Computed values

Sr$_2$AlRhO$_6$ (strontium aluminum rhodium oxide) in Fm-3m, No. 225 was studied in r²SCAN, where its bare plasma frequency ω$_{pl}$ equals 2.08 eV, its √⟨v_F²⟩ equals 2.61 ×10⁵ m/s and its ρ$_0$ × λ equals 30.1 ×10⁻¹⁶ Ω m².